Task: estimate the PET-OMat-S (machine-learned potential) result for monoclinic Pb$_{5}$HgSTe$_{5}$ in Cm.
Answer: lowest zone-centre optic mode frequency (negative when imaginary) 10.44 1/cm

Task: estimate the DFT (PBE) result for trigonal Al$_{3}$SbAs$_{2}$ in P3m1 ([11-20]–[1-100] shear strain: +2.25%).
Answer: lowest zone-centre optic mode frequency (negative when imaginary) 52.49 1/cm

Task: estimate the SevenNet-l3i5 (machine-learned potential) result for orthorhombic GeZrO$_{4}$ in Cmmm.
Answer: lowest zone-centre optic mode frequency (negative when imaginary) 139.4 1/cm

Q: What does PET-MAD-S 1.6 (machine-learned potential) give for cubic CsRbPtCl$_{6}$ in F-43m (under 8 GPa)?
A: The lowest zone-centre optic mode frequency (negative when imaginary) is 84.59 1/cm.